[PBE0-D3(BJ) on r2SCAN+rVV10 geometries] Al2O3 with an amorphous structure, reaction Al-O + H2 → Al-H + H-O of one molecule with one Al-O bond, at one 1.83 Å bond selected for low transition-state and product energies, attacked Al coordinated by 5 O, leaving O by 3 Al, Al–O–Al angles of 118° and 148° to the breaking bond (remark: barely checked against measurements; a learned potential made the glass; other bonds change too; probably about 0.2 eV too low, to judge by coupled cluster on molecules; the search is unsure in glasses with a metal; includes a lasting rearrangement of the glass): transition-state energy (relative to the free gas and the empty glass) = 0.46 eV
[r2SCAN+rVV10] Cu2O(100) with 5.6 bridging OH per 100 Å² (model for the native oxide on copper), reaction Ru(EtCp)2 → C14H17Ru* + H* (by C-H scission; Ru(EtCp)2 = bis(ethylcyclopentadienyl)ruthenium) at a full inhibitor layer of butylphosphonic acid (bound by BuPO3H2 + OH* → PC4H10O3* + H2O; 5.6 per nm²), less one molecule per cell,, simulation cell cross-section 1.43 nm² (remark: not checked against measurements; a surface atom is drawn up, over an unknown barrier; from a constrained structure, not a true saddle; the reference layer relaxed to a lower form): transition-state energy (relative to the separated reactants) = 2.76 eV, activation barrier (from the adsorbed state) = 3.49 eV, shift of the transition-state energy by the inhibitor (inhibited less uninhibited surface, each at its best site) = 2.25 eV
[r2SCAN+rVV10] bare TiN(100) slab, reaction [C4H9S]* + SiH2I2 → I* + [C4H9S]SiH2I* at a full inhibitor layer of butanethiol (bound by BuSH → C4H9S* + ½ H2; 5.6 per nm²), less one molecule per cell,, simulation cell cross-section 1.78 nm² (remark: not checked against measurements; other bonds change too; the reference layer relaxed to a lower form): transition-state energy (relative to the separated reactants) = 0.90 eV, activation barrier (from the adsorbed state) = 1.31 eV, reaction energy (from the separated reactants to the adsorbed products) = 0.20 eV
[optB88-vdW//r2SCAN+rVV10] amorphous HfO2 film surface with an areal OH density of 6.7/nm², reaction O-[C3H9Si]* + HfCl4 → O-HfCl3* + [C3H9Si]Cl at a full inhibitor layer of (dimethylamino)trimethylsilane (bound by SiMe3(NMe2) + H* → SiC3H9* + C2H7N; 2.5 per nm²), simulation cell cross-section 1.19 nm² (remark: not checked against measurements; one patch of a glass that a learned potential made): transition-state energy (relative to the separated reactants) = -0.08 eV, activation barrier (from the adsorbed state) = 1.06 eV, reaction energy (from the separated reactants to the adsorbed products) = -1.27 eV, reaction energy (from the separated reactants to the separated products) = -0.85 eV
[rev-vdW-DF2//r2SCAN+rVV10] bare Ru(0001), reaction Ru(PhEt)(Et-chd) → Ru(PhEt)* + Et-chd* (Ru(PhEt)(Et-chd) = (1-ethyl-1,4-cyclohexadiene)(ethylbenzene)ruthenium) at a full inhibitor layer of trimethoxy(propyl)silane (bound by Si(nPr)(OMe)3 → SiC6H15O3* + ½ H2; 1.9 per nm²), 1.57 nm² cell (remark: not checked against measurements; a higher saddle may lie on the way; from a constrained structure, not a true saddle; the inhibitors move aside, over an unknown barrier): transition-state energy (relative to the separated reactants) = 2.32 eV, activation barrier (from the adsorbed state) = 3.05 eV, shift of the transition-state energy by the inhibitor (inhibited less uninhibited surface, each at its best site) = 3.98 eV
[r2SCAN+rVV10] SiO2 with an amorphous structure, reaction Si-O + CH3OH → Si-OCH3 + H-O of one molecule with one Si-O bond, for one representative 1.62 Å Si–O bond, attacked Si coordinated by 4 O, leaving O by 2 Si, Si–O–Si angle 142° (remark: barely checked against measurements; a learned potential made the glass; probably about 0.2 eV too low, to judge by coupled cluster on molecules): transition-state energy (relative to the free gas and the empty glass) = 1.27 eV, activation barrier (from the molecule's lowest state beside the bond) = 1.84 eV
[rev-vdW-DF2//r2SCAN+rVV10] clean (111) facet of Cu, reaction RuO4 → RuO3* + O* at a full inhibitor layer of 1-hexyne (bound by BuCCH → C6H9* + ½ H2; 6.1 per nm²), less one molecule per cell,, simulation cell cross-section 1.48 nm² (remark: not checked against measurements; from a constrained structure, not a true saddle): transition-state energy (relative to the separated reactants) = -2.27 eV, activation barrier (from the adsorbed state) = 0.42 eV, shift of the transition-state energy by the inhibitor (inhibited less uninhibited surface, each at its best site) = -0.47 eV
[rev-vdW-DF2//r2SCAN+rVV10] amorphous Si3N4 with 4.3 NH2 and 4.3 NH per nm², reaction N-H* + MoO2Cl2 → N-MoO2Cl* + HCl at a full inhibitor layer of CF3COOH (bound by CF3COOH + NH2* → C2O2F3* + NH3; 3.4 per nm²), less one molecule per cell,, 1.16 nm² cell (remark: not checked against measurements; its edge-sharing tetrahedra may be unusually reactive; one patch of a glass that a learned potential made; the slab has a lower form): transition-state energy (relative to the separated reactants) = 0.33 eV, activation barrier (from the adsorbed state) = 1.11 eV, reaction energy (from the separated reactants to the adsorbed products) = 0.32 eV, reaction energy (from the separated reactants to the separated products) = 0.33 eV
[optB88-vdW//r2SCAN+rVV10] clean (110) facet of W, reaction Hf(NMe2)4 → C8H23HfN4* + H* (by C-H scission; Hf(NMe2)4 = tetrakis(dimethylamido)hafnium) at a full inhibitor layer of acetylacetone (enol) (bound by Hacac → C5H7O2* + ½ H2; 2.7 per nm²), less one molecule per cell,, simulation cell cross-section 1.48 nm² (remark: not checked against measurements): transition-state energy (relative to the separated reactants) = -0.50 eV, activation barrier (from the adsorbed state) = 0.49 eV, shift of the transition-state energy by the inhibitor (inhibited less uninhibited surface, each at its best site) = 2.42 eV, reaction energy (from the separated reactants to the adsorbed products) = -1.30 eV
[optB88-vdW//r2SCAN+rVV10] amorphous Ta2O5 film surface with an areal OH density of 4.7/nm², reaction O-H* + HfI4 → O-HfI3* + HI, simulation cell cross-section 1.27 nm² (remark: r2SCAN+rVV10 missed its lab check on barriers; one patch of a glass that a learned potential made; the slab has a lower form): transition-state energy (relative to the separated reactants) = -1.64 eV
[rev-vdW-DF2 on r2SCAN+rVV10 geometries] amorphous Si36N22C28H54 (SiCN:H, [H] = 39 at.%), reaction Si-H + H2S → Si-SH + H2 of one molecule with one Si-H bond, at one 1.49 Å Si–H bond selected for a low transition-state energy, attacked Si coordinated by 1 H, 2 N and 1 C, leaving H by 1 Si (remark: barely checked against measurements; the glass is a bond-switching model; other bonds change too; probably about 0.2 eV too low, to judge by coupled cluster on molecules): transition-state energy (relative to the free gas and the empty glass) = 1.25 eV, activation barrier (from the molecule's lowest state beside the bond) = 1.75 eV
[r2SCAN+rVV10] clean (0001) facet of Co, reaction [C6H17N2Si]* + Hf(NMe2)4 → NMe2* + [C6H17N2Si]Hf(NMe2)3* (Hf(NMe2)4 = tetrakis(dimethylamido)hafnium) at a full inhibitor layer of bis(dimethylamino)dimethylsilane (bound by SiMe2(NMe2)2 → SiC6H17N2* + ½ H2; 0.7 per nm²), simulation cell cross-section 1.47 nm² (remark: not checked against measurements; from a constrained structure, not a true saddle): transition-state energy (relative to the separated reactants) = 0.85 eV, activation barrier (from the adsorbed state) = 2.74 eV
[rev-vdW-DF2//r2SCAN+rVV10] fluorinated β-Ga2O3(010) with 11.6×10¹⁴ F/cm², ligand transfer F* + Al(C2H5)3 → C2H5* + AlF(C2H5)2, which hands C2H5 to a top Ga atom (originally bonded to 3 F and 2 O), 1.37 nm^2 surface supercell (remark: r2SCAN+rVV10 missed its lab check on barriers; the saddle may be that of another motion; the surface is metastable, as it has a lower form): transition-state energy (relative to the separated reactants) = -2.26 eV, reverse barrier (from the adsorbed products) = 0.58 eV, overall barrier (largest rise from any state to a later one, desorption included) = 1.40 eV
[r2SCAN+rVV10] bare Mo(110), reaction AlMe2(OiPr) → AlMe(OiPr)* + Me* (AlMe2(OiPr) = isopropoxodimethylaluminium), 1.12 nm² cell (remark: this method missed its lab check on barriers; a higher saddle may lie on the way): transition-state energy (relative to the separated reactants) = -2.96 eV, largest barrier from a minimum on the path itself = 0.09 eV
[r2SCAN+rVV10] methylated silica glass (SiCOH) with equal numbers of methyl groups and Si atoms (simulation cell Si22C22O33H66), reaction Si-CH3 + H2 → Si-H + CH4 of one molecule with one Si-CH3 bond, single site chosen for a low-energy transition state: bond length 1.85 Å, Si under attack with 2 O and 2 C neighbors, departing C with 3 H and 1 Si neighbors and angles to the bond of 111°, 111° and 113° (remark: barely checked against measurements; the glass is a bond-switching model; other bonds change too; probably about 0.2 eV too low, to judge by coupled cluster on molecules): transition-state energy (relative to the free gas and the empty glass) = 2.82 eV, activation barrier (from the molecule's lowest state beside the bond) = 2.90 eV
[ωB97M-V//r2SCAN+rVV10] hydroxylated (-111) surface of monoclinic ZrO2, with 4.5 bridging OH groups per nm², reaction [C5H13O2Si]* + Ru(EtCp)2 → EtCp* + [C5H13O2Si]Ru(EtCp)* (Ru(EtCp)2 = bis(ethylcyclopentadienyl)ruthenium) at a full inhibitor layer of trimethoxy(propyl)silane (bound by Si(nPr)(OMe)3 + H* → SiC5H13O2* + CH4O; 2.3 per nm²), simulation cell cross-section 1.33 nm² (remark: not checked against measurements; from a constrained structure, not a true saddle): transition-state energy (relative to the separated reactants) = 4.47 eV, activation barrier (from the adsorbed state) = 5.24 eV
[r2SCAN+rVV10] porous organosilicate glass (SiCOH) with two methyl groups to three Si (modelled as Si27C18O45H54), reaction Si-CH3 + NH3 → Si-NH2 + CH4 of one molecule with one Si-CH3 bond, at one 1.84 Å bond picked as typical, with the attacked Si bonded to 3 O and 1 C, and the leaving C to 3 H and 1 Si at angles of 109°, 111° and 112° to the bond (remark: barely checked against measurements; the glass is a bond-switching model; probably about 0.2 eV too low, to judge by coupled cluster on molecules): transition-state energy (relative to the free gas and the empty glass) = 2.21 eV, activation barrier (from the molecule's lowest state beside the bond) = 2.60 eV